[r²SCAN+D3(BJ)] BiOsBa₂O₆ (space group R3̄), +0.75% uniaxial strain along [1-100] (remark: not the ground state): volume per atom = 15 Å3/atom
[MACE-MPA-0+D3(BJ) (machine-learned potential)] wolframite-type NiMoO4 (space group P2/c), -1% biaxial strain in the (001) plane (remark: not the ground state): volume per atom = 11 Å3/atom